Calculated properties

## AlSe monolayer with the GaSe structure on polar monolayer Ga2Se3 with the α-In2Se3 structure, 1×1 to 1×1 matching with the polar layer strained, dipole pointing at GaSe-type AlSe on the fourfold side
HSE06 on r2SCAN+rVV10 geometries results
remark: not checked against measurements
conduction band offset (GaSe-type AlSe's edge minus the polar layer's): -0.455 eV
conduction band edge of GaSe-type AlSe relative to the vacuum below the polar layer: -5.098 eV